When BaSrTiSnO₆ (F-43m) is calculated with PBEsol, the ε_∞ (isotropic average) is 5.127, the directionally averaged long-wavelength refractive index is 2.264 and the birefringence (n_e − n_o) is 0.000. When Y₂Sb₄O₈BrCl (I4/mmm) is calculated with PBEsol, the ε_∞ (isotropic average) is 6.605 and the directionally averaged long-wavelength refractive index is 2.570. When TiSi6C7 (Imm2) is calculated with PBEsol (remark: doubtful), the ε_∞ (isotropic average) is 8.895 and the directionally averaged long-wavelength refractive index is 2.982. When Ca₃Hf₂TiIr₃Ga₃ (Imm2) is calculated with PBEsol (remark: doubtful), the ε_∞ (isotropic average) is 23.32 and the directionally averaged long-wavelength refractive index is 4.830. We ran PBEsol on KTlLiRhF6 (F-43m) and found that its ε_∞ (isotropic average) is 3.076, its directionally averaged long-wavelength refractive index is 1.754 and its birefringence (n_e − n_o) is 0.000. We ran PBEsol+D3(BJ) on Mg₂InSbO₆ (R3) and found that its ε_∞ (isotropic average) is 3.959 and its directionally averaged long-wavelength refractive index is 1.990. We ran GAM on RaPbTeO6 (P312) and found that its ε_∞ (isotropic average) is 3.672 and its directionally averaged long-wavelength refractive index is 1.916. When Mg₂Zn₃S₄O (C2) is calculated with PBEsol, the ε_∞ (isotropic average) is 5.236 and the directionally averaged long-wavelength refractive index is 2.288. We ran r2SCAN+D3(BJ) on BeAg₂GeS₄ (I-4) and found that its ε_∞ (isotropic average) is 6.487 and its directionally averaged long-wavelength refractive index is 2.547. When ScInGaAlO6 (R3) is calculated with PBEsol, the ε_∞ (isotropic average) is 4.552, the directionally averaged long-wavelength refractive index is 2.134 and the birefringence (n_e − n_o) is -0.140. We ran PBEsol on Li₃Lu₃Se₅S (Cm) and found that its ε_∞ (isotropic average) is 7.095 and its directionally averaged long-wavelength refractive index is 2.664. When Cs4Mg2Cd2SbAs3 (Fmm2) is calculated with PBEsol (remark: doubtful), the ε_∞ (isotropic average) is 9.335 and the directionally averaged long-wavelength refractive index is 3.055. We ran PBEsol on Ca₂MgHg₃O₆ (C2/m) and found that its ε_∞ (isotropic average) is 4.548 and its directionally averaged long-wavelength refractive index is 2.132. We ran EV93 on Au₃TaSe₄ (P-43m) and found that its ε_∞ (isotropic average) is 7.173, its directionally averaged long-wavelength refractive index is 2.678 and its birefringence (n_e − n_o) is 0.000. We ran SG4 on Cs2BeO2 (C2/m) and found that its ε_∞ (isotropic average) is 3.124 and its directionally averaged long-wavelength refractive index is 1.768. We ran PBEsol on Rb2SnBr5Cl (I4mm) (remark: doubtful) and found that its ε_∞ (isotropic average) is 3.513 and its directionally averaged long-wavelength refractive index is 1.874.